DFT results

DFT-r2SCAN predicts that cleavage fracture on a (111) plane decorated with Cr_Co substitutional defects in CoSi2 (cobalt disilicide) (space group Fm-3m, No. 225) (fluorite-type structure, 2.05 Cr per nm² or 1 per 4 primitive cells of the plane, neutral cell, cut between atomic planes 1.53 Å apart, with Si outermost on both sides) (remark: not checked against measurements) has a change in the rigid work of separation per Cr atom (from the pure crystal's) of -0.43 eV, a peak traction (in rigid separation) of 29.7 GPa and a relative change in the peak traction (from the pure crystal's) of -3.2 %.